{"formula": "amorphous In-Ga-Zn-O (In:Ga:Zn = 3:1:1)", "case": "In atom (neighbours O at 2.07, 2.13, 2.17 and 2.40 Å; H at 1.82 Å; nearest metal Ga at 3.13 Å; 1.82 Å from the defect) at interstitial H (charge -1; as H on metal; nearest metals In at 1.8 Å, In at 2.2 Å, Ga at 2.6 Å, In at 2.8 Å and In at 3.4 Å)", "xc": "HSE06 ΔSCF on r²SCAN geometries", "remark": "not checked against measurements; a learned potential made the glass; usually not the lowest form at this charge; includes a lasting rearrangement of the glass; without the cell's charged background, about 0.2 eV higher per unit of positive charge", "XPS chemical shift ΔE_b of the In 3d level relative to its mean in the defect-free film [eV]": 0.14}
{"formula": "amorphous In-Ga-Zn-O (In:Ga:Zn = 3:1:2)", "case": "In atom (neighbours O at 2.07, 2.08, 2.13, 2.20, 2.30 and 2.57 Å; nearest metal Ga at 3.34 Å; 2.49 Å from the defect) at interstitial H (charge +1; as a hydroxyl; nearest metals Zn at 2.4 Å, In at 2.5 Å, In at 2.7 Å, Ga at 3.0 Å and In at 3.0 Å)", "xc": "HSE06 ΔSCF on r²SCAN geometries", "remark": "not checked against measurements; a learned potential made the glass; without the cell's charged background, about 0.2 eV higher per unit of positive charge", "XPS chemical shift ΔE_b of the In 3d level relative to its mean in the defect-free film [eV]": -0.02}